First-principles data

## ReAu<sub>3</sub>AlSi (P2<sub>1</sub>/m)
r2SCAN meta-GGA results
calculated energy gap: 0.00 eV

## Na<sub>2</sub>Ca(O<sub>2</sub>)<sub>2</sub> (Fddd)
derived from HSE06, and from the study of self-trapping (r²SCAN, with the carrier's self-interaction removed), with any spin-orbit correction results
calculated bandgap with any SOC correction, minus the depth of the hole polaron level: 0.93 eV

## CoV<sub>3</sub>O<sub>9</sub> (100) (C2/c), on: cation, u: Co 0.1 V 0.1
r²SCAN+U with 0.1 eV on Co and 0.1 eV on V results
adsorption energy E<sub>ads</sub> of H<sub>2</sub>O on a surface metal or metalloid cation: -1.12 eV
adsorption energy E<sub>ads</sub> of NH<sub>3</sub> on a surface metal or metalloid cation: -1.50 eV
E<sub>ads</sub>(H<sub>2</sub>O) − E<sub>ads</sub>(NH<sub>3</sub>) on a metal or metalloid ion: 0.39 eV

## Li<sub>2</sub>Ga<sub>2</sub>W<sub>3</sub>TeO<sub>16</sub> (P2)
DD-r²SCANH with spin-orbit coupling results
calculated energy gap: 5.35 eV